monoclinic Cu$_6$Pt$_3$Ni$_2$Co (#12) was studied in DFT-HSE06, where its computed E$_g$ equals 0.00 eV.
MoCr5 (C2/m) was studied in DFT-HSE06, where its computed E$_g$ equals 0.00 eV.
orthorhombic CuPt$_2$W (#47) was studied in DFT-HSE06, where its E$_f$ equals -0.21 eV per atom.
Within PET-MAD-S 1.6 (machine-learned potential), monoclinic ordered Ba$_2$CdSb$_{1.5}$P$_{0.5}$ (#8) is found to have a min. optical phonon freq. at Γ (imag. as negative) of 42.20 1/cm.
Cu2CdVS2Se2 (Fmm2) (on the lattice of Cu2CdSnS2Se2) was studied in HISS (remark: doubtful: the run may have ended in a false, metastable or unconverged electronic or spin state), where its computed E$_g$ equals 0.00 eV.
Ta2PdSi2 (Immm) was studied in DFT (LDA), where its average volume per atom equals 14.7 Å^3/atom.
hexagonal CaRbCO$_3$F (#187) was studied in DFT-PBEsol, where its electron effective mass equals 0.56 mₑ.
Within rev-vdW-DF2, monoclinic Sr$_2$Ba$_2$AsSe$_2$I (#10) is found to have a bulk elastic modulus of 35 GPa.
pyrochlore Lu$_2$Ge$_2$O$_7$ (#227) was studied in DFT-HSE06, where its computed E$_g$ equals 5.30 eV.
Within MEAM (force field), Fe8CoNi3 (C2/m) (remark: doubtful: the cell and its end members may not have kept one structure) is found to have an energy relative to the composition-weighted average of Fe$_2$Co and Fe$_2$Ni in their I4/mmm forms of -0.834 meV atom⁻¹.
tetragonal ordered Sn$_{0.25}$Ge$_{0.125}$Si$_{0.625}$ (#111) was studied in DFT-PBEsol, where its bulk elastic modulus equals 73 GPa.
Within OFR2, hexagonal PtRhTi (#194) is found to have a computed E$_g$ of 0.00 eV.